Calculated properties

Q: What does r2SCAN meta-GGA give for Mo4BeB3 [Pmm2]?
A: The formation energy is -0.47 eV/atom.

Task: estimate the r2SCAN meta-GGA result for CePtAl5 [P4/mmm].
Answer: formation energy -0.67 eV/atom